Computed values

## strontium titanate [Imma], on the lattice of SrSnO3
PBEsol results
lowest zone-center optical phonon frequency (negative if imaginary): -286.9 cm^-1
mean electronic dielectric constant ε∞: 6.643
mean long-wavelength refractive index: 2.577
experiment: unstrained SrTiO3 (Pm-3m): refractive index 2.49 (average index); unstrained SrTiO3 (perovskite, Pm-3m): electronic permittivity 5.2

## YScInN3 [P3m1]
PBE+rVV10L results
remark: doubtful
hole effective mass (harmonic mean over directions): 0.426 m0

## FeNiGeO4 [Pnma]
PBE+U results
atomic volume: 11.6 A^3/atom

## NbW7 [P-4m2]
r2SCAN results
atomic volume: 16.4 A^3/atom